{"formula": "Na2Si2O5 in non-crystalline form", "case": "reaction Si-O + HF → Si-F + H-O of one molecule with one Si-O bond, avg. over 3 typical bond sites", "xc": "r2SCAN+rVV10", "remark": "barely checked against measurements; a learned potential made the glass; probably about 0.2 eV too low, to judge by coupled cluster on molecules; the search is unsure in glasses with a metal; at some sites a higher saddle may lie on the way", "transition-state energy relative to the gas-phase molecule and pristine glass [eV]": 0.67}